First-principles data

We ran r²SCAN+rVV10 shifted to the HSE06 gap on C18H10F2N2O4 in P-1, triclinic and found that its long-wavelength refractive index is 1.96, its electronic contribution to the dielectric constant is 3.86, its n at 589 nm is 2.18, its birefringence in the long-wavelength limit is 0.567, its Δn at 589 nm is 0.773 and its direct absorption edge (α = 1 μm⁻¹) is 2.27 eV.

When PbPdCl4 in I-4m2 is calculated with r²SCAN shifted to the HSE06 gap + SOC, the long-wavelength refractive index is 2.09, the electronic contribution to the dielectric constant is 4.37, the n at 589 nm is 2.19, the birefringence in the long-wavelength limit is 0.204, the Δn at 589 nm is 0.223 and the direct absorption edge (α = 1 μm⁻¹) is 2.93 eV.